Simulation summary

Experimentally, Cu (Fm-3m) has a shear modulus of 44 GPa (approximate), a Young's modulus of 120 GPa (fcc), a C11 of 171 GPa (single crystal, 298 K) and a C12 of 121 GPa (fcc, single crystal). With r²SCAN, we obtain for cubic Cu (copper) in Fm3̄m, no. 225 a D(E) averaged from about 0.2 eV below to about 0.2 eV above E_F of 0.284 states/eV per atom, an average v_F of 11.51 10⁵ m/s, a G_Hill of 57.22 GPa, a Young's modulus (Voigt–Reuss–Hill average) of 153.7 GPa, an elastic stiffness coefficient c11 of 200.6 GPa and an elastic stiffness coefficient c12 of 144.3 GPa. With GGA-PBEsol, we obtain for beta1-NiZn in P4/mmm a D(E) averaged from about 0.2 eV below to about 0.2 eV above E_F of 0.296 states/eV per atom, an average v_F of 7.809 10⁵ m/s, a G_Hill of 72.35 GPa, a Young's modulus (Voigt–Reuss–Hill average) of 190.3 GPa, an elastic stiffness coefficient c11 of 262.6 GPa and an elastic stiffness coefficient c12 of 98.16 GPa. With GGA-PBEsol, we obtain for Nb3Mo3Al2 in R32 (+2% biaxial strain in the (0001) plane) a D(E) averaged from about 0.2 eV below to about 0.2 eV above E_F of 0.917 states/eV per atom, an E_strain of 11.02 meV/atom and an average in-plane stress (tensile positive) of 5.690 GPa. Calculations on trigonal WSiC₂ in P3m1, no. 156 (under biaxial strain of +1.5% in the (0001) plane) with GGA-PBE yield a D(E) averaged from about 0.2 eV below to about 0.2 eV above E_F of 0.253 states/eV per atom, an average v_F of 4.712 10⁵ m/s, an E_strain of 7.433 meV/atom and an average in-plane stress (tensile positive) of 6.692 GPa.